DFT (r2SCAN) gives NbMoGe<sub>4</sub> (#12) a heat of formation of -0.17 eV per atom.
SCAN predicts that InGa<sub>2</sub>As<sub>2</sub>Sb (#156) has a heat of formation of -0.21 eV per atom.
hybrid DFT (HSE06) predicts that SrCa<sub>2</sub>Te<sub>3</sub> (#164) (remark: doubtful: it includes the strain energy of another functional's geometry) has a heat of formation of -1.87 eV per atom.
DFT-PBEsol predicts that Zr<sub>3</sub>Ag<sub>2</sub>PdAl<sub>3</sub> (#189) has a heat of formation of -0.48 eV per atom.
DFT (r2SCAN) gives Hf4InAl (P-6m2) a heat of formation of -0.23 eV per atom.
hybrid DFT (HSE06) predicts that SrCuSi (P4/nmm) has a heat of formation of -0.29 eV per atom.
MACE-MPA-0 (machine-learned potential) predicts that KLa2TaS4O2 (P-1) has a heat of formation of -2.19 eV per atom.
hybrid DFT (HSE06) predicts that Mn2IrB2 (Cmmm) has a heat of formation of -0.28 eV per atom.
MACE-MPA-0 (machine-learned potential) predicts that Sc<sub>8</sub>Zr<sub>2</sub>MgZn (#139) has a heat of formation of -0.03 eV per atom.
hybrid DFT (HSE06) gives Li3BiS4 (I-42m) a heat of formation of -0.81 eV per atom.
PET-OMat-S (machine-learned potential) gives Cd<sub>4</sub>PbS<sub>4</sub>Se (#160) a heat of formation of -0.57 eV per atom.
DFT (r2SCAN) gives WTaSi<sub>2</sub>C<sub>4</sub> (#156) a heat of formation of 0.04 eV per atom.
LAK predicts that InGaAlSbP<sub>4</sub> (#6) (remark: doubtful: it includes the strain energy of another functional's geometry) has a heat of formation of -0.23 eV per atom.
DFT (r2SCAN) predicts that elpasolite Rb<sub>2</sub>KGaF<sub>6</sub> (#225) has a heat of formation of -3.08 eV per atom.
PET-OMat-S (machine-learned potential) gives MgAg2SiS4 (I-4) a heat of formation of -0.67 eV per atom.
mBEEF predicts that PMCA CZTSe (remark: doubtful: it includes the strain energy of another functional's geometry) has a heat of formation of -0.39 eV per atom. Measurements on Cu2ZnSnSe4 (I-4) find a formation enthalpy of -391.91 kJ/mol, or -0.50773 eV/atom (298 K, calorimetry from elements).